Calculations on Cu2CdSiS4 in Pmn21 with r2SCAN+rVV10 yield a weighted surface energy of the Wulff shape of 0.55 J/m^2 and a nanoparticle formation energy (size 5 nm) of -0.549 eV per atom.

With DFT (PBEsol), we obtain for ZrCu₂Te₃ in C2/m a weighted surface energy of the Wulff shape of 0.336 J/m^2, a percentage area of the main crystallographic form in the equilibrium habit of 44 %, an equilibrium crystal shape (ECS) flatness of 1.69, an elongation of the Wulff shape of 1.5, a sphericity of the Wulff shape of 0.80 and a nanoparticle formation energy (size 5 nm) of -0.423 eV per atom.

Calculations on Sc2MgO in P63/mmc with r2SCAN+rVV10 yield a weighted surface energy of the Wulff shape of 1.26 J/m^2, a percentage area of the main crystallographic form in the equilibrium habit of 55 %, an equilibrium crystal shape (ECS) flatness of 1, an elongation of the Wulff shape of 1.09, a sphericity of the Wulff shape of 0.96 and a nanoparticle formation energy (size 5 nm) of -1.425 eV per atom.

Calculations on Hf₂Y₂N₃ in R-3m with r2SCAN meta-GGA yield a weighted surface energy of the Wulff shape of 1.239 J/m^2, a percentage area of the main crystallographic form in the equilibrium habit of 46 %, an equilibrium crystal shape (ECS) flatness of 1, an elongation of the Wulff shape of 1.1, a sphericity of the Wulff shape of 0.86 and a nanoparticle formation energy (size 5 nm) of -1.430 eV per atom.

With r2SCAN meta-GGA, we obtain for ZnSc₂N in P6₃/mmc (remark: with most of the surface rearranged) a weighted surface energy of the Wulff shape of 1.22 J/m^2, a percentage area of the main crystallographic form in the equilibrium habit of 59 %, an equilibrium crystal shape (ECS) flatness of 1, an elongation of the Wulff shape of 1.45, a sphericity of the Wulff shape of 0.92 and a nanoparticle formation energy (size 5 nm) of -0.973 eV per atom.

With DFT (PBEsol), we obtain for mercury telluride in F-43m a weighted surface energy of the Wulff shape of 0.183 J/m^2, a percentage area of the main crystallographic form in the equilibrium habit of 73 %, an equilibrium crystal shape (ECS) flatness of 1, an elongation of the Wulff shape of 1, a sphericity of the Wulff shape of 0.94 and a nanoparticle formation energy (size 5 nm) of -0.094 eV per atom.

With r2SCAN+rVV10, we obtain for Hf₂ScSb in I-4 a weighted surface energy of the Wulff shape of 1.64 J/m^2, a percentage area of the main crystallographic form in the equilibrium habit of 31 %, an equilibrium crystal shape (ECS) flatness of 1, an elongation of the Wulff shape of 1.09, a sphericity of the Wulff shape of 0.96 and a nanoparticle formation energy (size 5 nm) of -0.253 eV per atom.

With r2SCAN meta-GGA, we obtain for TiYSbO₆ in P-31c a weighted surface energy of the Wulff shape of 1.08 J/m^2, a percentage area of the main crystallographic form in the equilibrium habit of 87 %, an equilibrium crystal shape (ECS) flatness of 1.16, an elongation of the Wulff shape of 1, a sphericity of the Wulff shape of 0.911 and a nanoparticle formation energy (size 5 nm) of -2.733 eV per atom.

With r2SCAN meta-GGA, we obtain for dititanium carbide in Fd-3m a weighted surface energy of the Wulff shape of 2.19 J/m^2, a percentage area of the main crystallographic form in the equilibrium habit of 69 %, an equilibrium crystal shape (ECS) flatness of 1, an elongation of the Wulff shape of 1, a sphericity of the Wulff shape of 0.90 and a nanoparticle formation energy (size 5 nm) of -0.504 eV per atom.

With r2SCAN meta-GGA, we obtain for Th2Ru in I4/mcm (remark: with most of the surface rearranged) a weighted surface energy of the Wulff shape of 1.01 J/m^2, an equilibrium crystal shape (ECS) flatness of 1, an elongation of the Wulff shape of 1.27, a sphericity of the Wulff shape of 0.95 and a nanoparticle formation energy (size 5 nm) of -0.134 eV per atom.

With DFT (PBEsol), we obtain for Sc₅N₄ in R-3m a weighted surface energy of the Wulff shape of 1.38 J/m^2, an equilibrium crystal shape (ECS) flatness of 1.086, an elongation of the Wulff shape of 1 and a nanoparticle formation energy (size 5 nm) of -1.712 eV per atom.

Calculations on SnHgAg₂Te₄ in I-4 with r2SCAN+rVV10 yield a weighted surface energy of the Wulff shape of 0.357 J/m^2, a percentage area of the main crystallographic form in the equilibrium habit of 67 %, an equilibrium crystal shape (ECS) flatness of 1.02, an elongation of the Wulff shape of 1, a sphericity of the Wulff shape of 0.92 and a nanoparticle formation energy (size 5 nm) of -0.047 eV per atom.

Calculations on NiCaBN in P4/nmm with DFT (PBEsol) yield a weighted surface energy of the Wulff shape of 1.09 J/m^2, a percentage area of the main crystallographic form in the equilibrium habit of 53 %, an equilibrium crystal shape (ECS) flatness of 1.77, an elongation of the Wulff shape of 1, a sphericity of the Wulff shape of 0.84 and a nanoparticle formation energy (size 5 nm) of -0.828 eV per atom.

Calculations on Zr2GaSb3 in P-4m2 with DFT (PBEsol) yield a weighted surface energy of the Wulff shape of 1.16 J/m^2, a percentage area of the main crystallographic form in the equilibrium habit of 27 %, an equilibrium crystal shape (ECS) flatness of 1.27, an elongation of the Wulff shape of 1, a sphericity of the Wulff shape of 0.94 and a nanoparticle formation energy (size 5 nm) of -0.452 eV per atom.

With r2SCAN meta-GGA, we obtain for RuMgO₄ in Cmmm a weighted surface energy of the Wulff shape of 0.84 J/m^2, a percentage area of the main crystallographic form in the equilibrium habit of 26.7 %, an equilibrium crystal shape (ECS) flatness of 1.03, an elongation of the Wulff shape of 1.04, a sphericity of the Wulff shape of 0.93 and a nanoparticle formation energy (size 5 nm) of -1.477 eV per atom.

With r2SCAN+rVV10, we obtain for Y2RhGa in Fm-3m (remark: with most of the surface rearranged) a weighted surface energy of the Wulff shape of 1.33 J/m^2, a percentage area of the main crystallographic form in the equilibrium habit of 53 %, an equilibrium crystal shape (ECS) flatness of 1, an elongation of the Wulff shape of 1, a sphericity of the Wulff shape of 0.97 and a nanoparticle formation energy (size 5 nm) of -0.504 eV per atom.